Computed values

r2SCAN+rVV10 predicts that orthorhombic antipolar Hf0.5Zr0.5O2 (space group No. 61, Pbca) containing aluminum on 12.5% of its cation sites and charge-balancing oxygen vacancies on 3.12% of its O sites (Hf14Zr14Al4O62 SQS supercell, one configuration, matched to the polar phase's (111) plane at +2% biaxial strain, own lowest-energy orientation) has an effective coordination number of Al of 5.0, a mean bond length of Al of 1.907 Å, an effective coordination number of Hf of 6.4, a mean bond length of Hf of 2.125 Å, an effective coordination number of Zr of 6.7 and a mean bond length of Zr of 2.151 Å.

r2SCAN+rVV10 predicts that Li/Ta co-substituted AlN in the layered hexagonal phase, kept flat, with cation-site fractions of 8.33% and 8.33%, respectively (stress-free, Al40Li4Ta4N48 SQS supercell, one configuration) has an effective coordination number of Al of 4.4, a mean bond length of Al of 1.938 Å, an effective coordination number of Li of 4.7, a mean bond length of Li of 2.077 Å, an effective coordination number of Ta of 4.6 and a mean bond length of Ta of 1.985 Å.